Calculated properties

compound & symmetry & system & method & result \\
\hline
Sn$_{3}$TaS$_{8}$ & P$\bar{3}$m1 & neutral Sn vacancy (site 2 of 2), supercell of 36 atoms & LDA & N(E) within ~0.4 eV of E$_{F}$ 0.502 states/eV per atom \\
AlAuLu & P31m & Ga-on-Al substitution, on 1 of 9 sublattice sites & GGA-PBEsol & N(E) within ~0.4 eV of E$_{F}$ 0.480 states/eV per atom \\
Sn$_{3}$IrMn$_{2}$Sc$_{3}$ & Amm2 & - & N12 & N(E) within ~0.4 eV of E$_{F}$ 0.805 states/eV per atom; spin polarisation near the Fermi level -35.36 %; largest atomic spin magnetic moment 2.626 μB \\
Pd2AuAgSn4 & P2/m & neutral Au-on-Pd antisite (next to 2 Au and 6 Sn), 32-atom cell & HSE & N(E) within ~0.4 eV of E$_{F}$ 0.293 states/eV per atom \\
CaPd6Bi & P4/mmm & - & optB88-vdW & N(E) within ~0.4 eV of E$_{F}$ 0.532 states/eV per atom \\
Heusler NbCo2Al & Fm-3m & neutral Al vacancy, 32-atom cell & HSE & N(E) within ~0.4 eV of E$_{F}$ 0.411 states/eV per atom; spin polarisation near the Fermi level -15.79 %; total magnetic moment per cell 15.11 μB; largest atomic spin magnetic moment 1.444 μB \\
PtPdGe & P4/nmm & neutral O at an interstitial site, supercell of 24 atoms & r²SCAN & N(E) within ~0.4 eV of E$_{F}$ 0.209 states/eV per atom \\
Cu$_{2}$SiTe$_{4}$ & I$\bar{4}$2m & neutral Cu vacancy, supercell of 35 atoms & HSE & N(E) within ~0.4 eV of E$_{F}$ 0.546 states/eV per atom \\